Calculated properties

HSE06 gives an interstitial hydrogen atom next to a boron atom occupying an aluminum lattice site in AlN (charge 0, spin 1/2, about Cs symmetry, nucleus: Al with 4 N at 1.89 to 1.96 Å, 3.28 Å from the atom with the most spin) (remark: this charge is never the stable one; the isotropic part lacks core polarization) a smallest-magnitude principal value of the ²⁷Al hyperfine tensor of 66.0 MHz, an intermediate-magnitude principal value of the ²⁷Al hyperfine tensor of 66.0 MHz and a ²⁷Al principal hyperfine constant A_ii (largest in magnitude) of 75.9 MHz.